Cu (space group Fm-3m), B-H pair (interstitial B and interstitial H), 108-site supercell, 2.73 Å apart, sharing 2 host neighbours, B beside 6 Cu, H beside 6 Cu by r²SCAN => change in relaxation volume upon pair formation 0.3 Å3, maximum host-atom displacement 0.19 Å, q_Bader(B) -0.26 e, shortest B-Cu interatomic distance 1.93 Å, q_Bader(H) -0.28 e, shortest H-Cu interatomic distance 1.77 Å